Simulation summary

We ran harmonic transition-state theory on r2SCAN+rVV10//rev-vdW-DF2 on the reaction CH2N* → CH2* + N* on Mo/N-terminated β-Mo2N(001) (remark: the same calculation in rev-vdW-DF2 missed its lab check on barriers) and found that its base-10 logarithm of the forward reaction rate constant in s⁻¹ at 200 °C is -0.1, its base-10 logarithm of the forward reaction rate constant in s⁻¹ at 300 °C is 2.3, its base-10 logarithm of the forward reaction rate constant in s⁻¹ at 400 °C is 3.9 and its log10 of the reverse rate constant in s⁻¹ at 300 °C, per site at unit coverages is -2.5. We ran harmonic transition-state theory on r2SCAN+rVV10//rev-vdW-DF2 on the reaction Ni(CO)4* → Ni(CO)3* + CO* on Al/Ni-terminated NiAl(110) precovered with 4.3 CO per nm² (0.94 nm² cell) (remark: the same calculation in rev-vdW-DF2 missed its lab check on clean surfaces' barriers; an adsorbed state may be short-lived; it may split as it lands; may be too fast, as any rise to the separated fragments isn't counted) and found that its base-10 logarithm of the forward reaction rate constant in s⁻¹ at 200 °C is 11.3, its base-10 logarithm of the forward reaction rate constant in s⁻¹ at 300 °C is 11.6 and its base-10 logarithm of the forward reaction rate constant in s⁻¹ at 400 °C is 11.8.